DFT results

WVKCs4O4F8 (Pmm2, #25) was studied in r²SCAN, where its atomic volume equals 19.7 Å3/atom.
The (10-10) facet of ZnMg4La (P-6m2, #187) was studied in RPBE (remark: on the LaMg side of (10−10), nearest to La), where its DFT-RPBE N2 dissociation barrier starting from the gas-phase molecule equals 0.03 eV.
Within the study of doping limits (r2SCAN, against HSE06's band edges), ordered SrGe0.5Si0.5As2 (C2/c, #15) is found to have an n-type doping limit below the conduction band minimum of 0.17 eV.
Nb16N17 (Pmm2) was studied in r²SCAN, where its atomic volume equals 11.0 Å3/atom.